{"formula": "single Br_Si substitution 5.1 Å below the Si-terminated (021) surface of C49-TiSi2", "case": "axes a < c < b", "xc": "RPBE on rescaled rev-vdW-DF2 geometries", "remark": "the same calculation in rev-vdW-DF2 missed its lab check on pure metals; the real surface would probably be partly covered by its own adatoms", "substitution energy of Br for Si (Br referenced to gas-phase HBr minus ½ H2, Si to solid Si) [eV]": 3.30}